Calculated properties

| Crystal | Symmetry | System | Functional | Remark | Result |
|---|---|---|---|---|---|
| Si4 Ti1 V1 | F222, no. 22 | (110)-oriented surface, 6.0 Å film | DFT-r2SCAN | - | magnetic moment 0.2 μB/atom |
| NpCl3 | P63/m | (0001) surface, 6.3 Å film | DFT-r2SCAN | doubtful: it includes the strain energy of another functional's geometry | surface energy γ 0.4 J/m^2 |
| Ni3 Sb1 Sn2 | Cmcm, no. 63 | (100)-oriented surface, 11.8 Å film | DFT-r2SCAN | - | surface energy γ 1.3 J/m^2 |
| Cs2RbI3 | Immm | - | r²SCAN-L | - | calculated minimum direct band gap 4.163 eV |
| As3 P1 S2 Sc6 | C2/m, no. 12 | - | DFT-r2SCAN | - | density of electronic states g(E) within roughly 0.4 eV on either side of the Fermi level 0.297 states/eV per atom |
| Bi2Pd | Pa-3 | - | MS-PBEl | - | density of electronic states g(E) within roughly 0.4 eV on either side of the Fermi level 0.452 states/eV per atom |
| Co1 Nb1 P1 | Pnma, no. 62 | (100)-oriented surface, 12.1 Å film | MACE-MPA-0 (machine-learned potential) | - | surface energy γ 2.6 J/m^2 |
| S6 Se1 Sn4 Te1 | P3m1, no. 156 | tantalum-for-tin substitution (TaSn) (site 4 of 4), 1 in 16 | OFR2 | doubtful: it includes the strain energy of another functional's geometry | substitution energy E_sub -1.4 eV |
| Al5 Ga2 In1 N8 | Pmm2, no. 25 | neutral vacant nitrogen site (VN) (site 3 of 6), 32-atom cell, from the pure elements | SevenNet-l3i5 (machine-learned potential) | - | formation energy 3.0 eV |
| Cr1 Hf1 P1 | - | (001) film, about 8 Å thick, with Nb for the outermost Hf | DFT-PBEsol | doubtful | average distance from each atom to its closest neighbor 2.440 angstrom; vertical distance between the top and bottom atoms 5.819 angstrom; nearest-neighbor distance between a substituted site and the rest of the film 2.520 angstrom |
| At1 La1 O1 | - | sheet | DFT-PBEsol | - | electron affinity χ 2.9 eV |
| Mo1 Pd5 | P-62m, no. 189 | (10-10)-oriented surface, 4.1 Å film | DFT-PBEsol | - | WF 5.0 eV |
| Ga5 Mg1 | C2/m, no. 12 | (110)-oriented surface, 7.3 Å film | DFT-HSE06 | - | calculated Eg 0.0 eV |
| S5 Se3 V1 W3 | P3m1, no. 156 | neutral sulfur-on-selenium antisite defect (S_Se) (site 3 of 3), 36-atom cell, from the pure elements | SevenNet-l3i5 (machine-learned potential) | doubtful: it includes the strain energy of another functional's geometry | formation energy -0.4 eV |
| Os2 Si2 Yb1 | I4/mmm, no. 139 | gallium-for-silicon substitution (GaSi), 1 in 10 | DFT-PBEsol | - | density of electronic states g(E) within roughly 0.4 eV on either side of the Fermi level 0.517 states/eV per atom |
| Co1 Ni3 Si4 Y2 | P-4m2, no. 115 | - | PET-OMat-S (machine-learned potential) | - | mean atomic volume 15 Å³/atom |
| Ti6CSb2 | Fm-3m | (101) surface, 19.1 Å film | DFT-PBEsol | - | WF 4.0 eV |
| BaCuBiTe3 | P21/m | (010) surface, 13.2 Å film | DFT-HSE06 | - | surface energy γ 0.3 J/m^2 |
| Po3 Ra1 | P4/mbm, no. 127 | arsenic-for-polonium substitution (AsPo) (6-fold site), 1 in 24 | DFT-PBEsol | doubtful | net spin magnetic moment per cell 0.244 Bohr magnetons; largest local magnetic moment (spin contribution) 0.051 Bohr magnetons |
| Fe2 Se2 Tl1 | I4/mmm, no. 139 | - | WC | - | density of electronic states g(E) within roughly 0.4 eV on either side of the Fermi level 0.706 states/eV per atom; spin polarization P close to the Fermi level -33.10 %; largest local magnetic moment (spin contribution) 2.925 Bohr magnetons |
| Co5 Fe3 | P3m1, no. 156 | - | DFT-PBEsol | - | ΔEf 0.0 eV per atom |
| MgZn2O3 | P-3m1 | (10-10) surface, 5.2 Å film | DFT-PBEsol | - | E_vac − E_VBM 5.0 eV |
| Cl6 Mg1 Mn2 | C2/m, no. 12 | - | DFT-HSE06 | not the ground state; doubtful: it includes the strain energy of another functional's geometry | ΔEf -1.7 eV per atom |
| Cl1 Sb1 Se1 | R-3m, no. 166 | tin-for-antimony substitution (SnSb), 1 in 8 | r²SCAN+D3(BJ) | doubtful: the moment doesn't fit the electron count, so bands are partly filled on this k-mesh | net spin magnetic moment per cell 0.778 Bohr magnetons; largest local magnetic moment (spin contribution) 0.181 Bohr magnetons |
| gamma-GaSe | R3m | W substituting for Se (site 1 of 2), 1 in 14 | r²SCAN+rVV10 | doubtful: the moment doesn't fit the electron count, so bands are partly filled on this k-mesh | net spin magnetic moment per cell 2.518 Bohr magnetons; largest local magnetic moment (spin contribution) 1.848 Bohr magnetons |
| Ba1 O6 Ru2 | Pbam, no. 55 | - | DFT-r2SCAN | - | density of electronic states g(E) within roughly 0.4 eV on either side of the Fermi level 0.645 states/eV per atom |
| O1 Sb2 Sr2 Zn2 | P63/mmc, no. 194 | neutral strontium self-interstitial (Sr_i), 42-atom cell | r²SCAN+D3(BJ)-ATM | doubtful | net spin magnetic moment per cell 0.444 Bohr magnetons; largest local magnetic moment (spin contribution) 0.011 Bohr magnetons |
| Br2 I4 Pt1 Rb2 | I4/mmm, no. 139 | neutral bromine self-interstitial (Br_i), 36-atom cell | WC | doubtful | net spin magnetic moment per cell 1 Bohr magnetons; largest local magnetic moment (spin contribution) 0.354 Bohr magnetons |
| Au3Ag2CuIn2 | Cm | (010) surface, 4.5 Å film | DFT-HSE06 | - | density of electronic states g(E) within roughly 0.2 eV on either side of the Fermi level 0.363 states/eV per atom |
| Pb8 S3 Se3 Te2 | P2/m, no. 10 | - | DFT-PBEsol | - | mean atomic volume 29 Å³/atom |
| F4 H1 Li5 | R-3m, no. 166 | oxygen-for-fluorine substitution (OF) (site 1 of 2), 1 in 16 | DFT-PBEsol | - | calculated widest DOS gap near the Fermi level EF 4.811 eV; calculated HOMO-LUMO energy gap ΔEHL 0.082 eV |
| As1 Cu1 O1 Th1 | P4/nmm, no. 129 | - | SG4 | - | bulk modulus B 142 GPa |